wurtzite AlP in P6₃mc | GLLB-SC | average electron effective mass: 0.33 m₀
α-Ge₃N₄, (0001) biaxial strain, ε = +1% | r2SCAN | average electron effective mass: 0.25 m₀
Li₂TaNbO₆ in R3̄, +1.5% shear, axes [112̄0] and [11̄00] | PBE (remark: doubtful) | average electron effective mass: 0.63 m₀
NaCl-type LiI | PBE+SOC | average electron effective mass: 0.29 m₀
ordered W₀.₂₅Mo₀.₇₅Te₂ in Imm2 | optB88-vdW (remark: doubtful) | average electron effective mass: 0.50 m₀
Ag₂In₂SeS₃ in C2 | r2SCAN+D3(BJ)-ATM | average electron effective mass: 0.12 m₀
CuAsC₂O₆ in R3̄ | PBE+U+D3 | average electron effective mass: 1.62 m₀
Ge₄SSe₂Te in Pm | rev-vdW-DF2 | average electron effective mass: 0.28 m₀
ordered GaSe₀.₅S₀.₅ in P6₃mc, (0001)-plane biaxial strain: -1.5%, cell clamped out of plane | BLYP+D3(BJ) (remark: doubtful) | average electron effective mass: 0.14 m₀
TiGeO₄ in Pmmm, [100] axis strained uniaxially by -1% | PW91 | average electron effective mass: 0.49 m₀
Ga₃AlP₃As in Cm | PBEsol (remark: doubtful) | average electron effective mass: 0.32 m₀
2H-CuGaO₂ in P6₃/mmc | PBEsol | average electron effective mass: 0.47 m₀
Hf3SnO8 in Pmm2 | r2SCAN | average electron effective mass: 0.47 m₀
Li₄TiO₄ in Cmcm, [001] axis strained uniaxially by -0.5% | GLLB-SC (remark: doubtful: the k-points may have missed a band edge, or a crossing of bands) | average electron effective mass: 4.92 m₀
SnGeTi2O8 in P3, at 6 GPa | PBEsol+U | average electron effective mass: 1.20 m₀
ScAlN2 in R-3m | PBEsol | average electron effective mass: 0.35 m₀